WC run on β-tin Si in I41/amd finished: DOS near EF (about ±0.2 eV) = 0.357 states/eV per atom, average vF = 12.50 10⁵ m/s
DFT (PBE) run on hexagonal yttrium disilicide in P6/mmm, (11-20) surface, 8.1 Å film (remark: doubtful) finished: DOS near EF (about ±0.2 eV) = 0.291 states/eV per atom
DFT-LDA run on orthorhombic FePtNi2 in Pmmm, (110) surface, 8.4 Å film finished: DOS near EF (about ±0.2 eV) = 1.204 states/eV per atom, degree of spin polarisation around EF = -54.75 %, maximum atom-resolved spin moment = 2.896 μ_B
r2SCAN meta-GGA run on corundum-type Ti2O3 in R-3c, (0001) surface, 9.3 Å film finished: DOS near EF (about ±0.2 eV) = 0.997 states/eV per atom